DFT results

formula, case, theory, result
TS1 for aqueous H2O2 oxidation of the Ge-Se bond in the GeSe cluster GeH2(OH)-SeGeH3, "3 further explicit waters, etchant at 1 mol/L, multistep oxidation; at this point: Se-O forms, O-O breaks and 2 H transfers", B3LYP-D4/C-PCM, Ge-Se bond distance (bond to the leaving group) 2.414 Å; abs(ν_imag) 452 cm⁻¹
transition structure of aqueous Ge-Se bond scission by water in the GeH2(OH)-SeGeH3 cluster representing GeSe, "3 further explicit waters, in pure water, direct path with no adduct; at this point: Ge-O forms, Ge-Se breaks and H transfer", B3LYP-D4/C-PCM, Ge-Se bond distance (bond to the leaving group) 2.956 Å; abs(ν_imag) 44 cm⁻¹; forming Ge–O bond distance 1.899 Å; entering group–reaction centre–leaving group angle 175 °